DFT results

1. MgSiPAs (space group #24): PBEsol (remark: doubtful) low-frequency dielectric constant 12.0
2. HfNF (space group R-3m): PBEsol low-frequency dielectric constant 21.3
3. zircon-type scandium vanadate (space group #141), at 6 GPa: r2SCAN low-frequency dielectric constant 15.6
4. BaPtWO6 (space group P312): LDA low-frequency dielectric constant 14.2